Calculated properties

formula	space group	system	method	remark	ΔE<sub>f</sub> [eV per atom]
HfSTe	-	sheet	MACE-MPA-0 (machine-learned potential)	doubtful: it includes the strain energy of another functional's geometry	-1.21
Mg<sub>3</sub>Sb<sub>2</sub>As<sub>4</sub>	P-43m	-	PET-OMAD-S (machine-learned potential)	-	-0.10
VGeSe<sub>4</sub>	P-3m1	superlattice period 1 + 1	PBE+D3(BJ)	-	-0.40
TaZrCP	P4/mmm	-	PBEsol	-	-0.56
CdPbSeS	R3m	-	PBEsol	-	-0.53
NbMoTiVSi4	Pmm2	2 + 2 superlattice	MACE-MPA-0 (machine-learned potential)	-	-0.32
Ti<sub>2</sub>ZrHfGe<sub>4</sub>	Pmm2	superlattice period 2 + 2	PET-MAD-S 1.6 (machine-learned potential)	-	-0.49
WTaS<sub>4</sub>	P-6m2	-	r2SCAN+rVV10	-	-1.10